Computed values

| crystal | symmetry | case | theory | remark | result |
|---|---|---|---|---|---|
| Ag₃AuC₄N₄S₄ | P1 | - | r2SCAN | - | me* 0.61 mₑ |
| (110) Pd₂AuCu₃ surface | P4/mmm | 6.4 Å thick | r2SCAN+rVV10 | - | electron work function 5.1 eV |
| Sn₅Ge₈Si | Imm2 | point defect P_Ge (site 6 of 8), site fraction 1/16 | r2SCAN | - | N(E) within ~0.4 eV of EF 0.128 states/eV per atom |
| La₂ScFeO₆ | P1̄ | - | PBEsol | not the ground state | cell length a 5.582 angstrom; b 5.596 angstrom; lattice parameter c 5.632 angstrom |
| BaAl2Te4 | P4/nbm | (100) surface, 12.7 Å film | HSE06 | - | calculated band gap Eg 2.6 eV |
| NiCu2Al | I-4m2 | - | PBEsol | - | formation energy from the elements -0.3 eV atom⁻¹ |
| W2MoCo3 | Pmm2 | - | SOGGA | - | N(E) within ~0.2 eV of EF 1.161 states/eV per atom |
| (100) BaNiO₂ surface | Cmcm | 5.6 Å thick | PBEsol | - | electron affinity (EA) 2.0 eV |